DFT results

crystal; space group; functional; remark; result
CsP; No. 19; r2SCAN+rVV10; -; "mean atoms-in-molecules (AIM) charge on Cs 0.71 e; mean atoms-in-molecules (AIM) charge on P -0.71 e"
ternary skutterudite Ge3Rh2Se3; -; r2SCAN; -; elastic stiffness constant C15 0.5 GPa
Ca2Cu3Si; Cm; r2SCAN; -; "interband ε_2 at 3 eV 9.0; interband ε_2 at 5 eV 5.5"
ordered Sn0.5Ge0.5O2; No. 65; r2SCAN; -; "electron effective mass along c 0.20 m_e; electron effective mass along a 0.23 m_e; electron effective mass along the b axis 0.26 m_e"
UNi2P2; I4/mmm; r2SCAN; metallic, and in good metals electrons carry most of the heat; "ratio of bulk modulus to shear modulus 2.32; longitudinal sound velocity v_L 4.67 km s⁻¹; transverse speed of sound 2.44 km s⁻¹; v_m 2.73 km s⁻¹; θ_D 335 K; minimum lattice thermal conductivity 0.90 W/mK"
Ce4O9Th; No. 82; r2SCAN+U; -; density of states at the Fermi level 1.33 per eV per atom
C8H24Ge4MnN2S10; No. 82; r2SCAN+rVV10; -; "Bader volume averaged over N sites 7.2 Å3; Bader volume averaged over H sites 5.9 Å3; Bader volume averaged over Mn sites 15.0 Å3; Bader volume averaged over Ge sites 13.0 Å3; Bader volume averaged over C sites 8.8 Å3; Bader volume averaged over S sites 33.3 Å3"
O5PVZn; No. 15; r2SCAN+U; -; theoretical density 4.11 g/cc